Calculations on sulvanite copper niobium selenide with DFT (PBE) yield a volume of 23 Å^3/atom.
With PBEsol+DMFT at 600 K with a fixed double counting, we obtain for NiTiS3 (C2/m, no. 12) (double counting: fixed, kelvin: 600) a DMFT magnetic-ion character of the band-edge states (lesser of the two edge values, 0 if there is no gap or a broad band defines it) of 0.0 %.
With r²SCAN+U, we obtain for Cs2NiO2(O2) (C2/m) a site magnetic moment (max.) of 0.81 Bohr magnetons, a saturation magnetization of 0.00 T and an energy by which FM order is favored over the best competing order of -1 meV per magnetic atom.
Calculations on CsInI3 (R-3, no. 148) with r²SCAN+rVV10 yield a ΔHf of -1.1 eV/atom.
Calculations on YCuSi (P63/mmc, no. 194) with DFT (r2SCAN) yield a magnetization M of 0.0 μB per atom.
With DFT (PBE), we obtain for La2Sc3Ta4N11 (C2/m, no. 12) a magnetization M of 0.0 μB per atom.
With RPBE against the same mixture, we obtain for Ta7Ni7B2P5 (Amm2, no. 38) (compare: mixture) a RPBE formation energy with respect to the mixture of competing phases of 30 meV per atom.
Calculations on W7Ir11Zn2 (Pmm2, no. 25) with DFT (PBE) yield a volume of 15 Å^3/atom.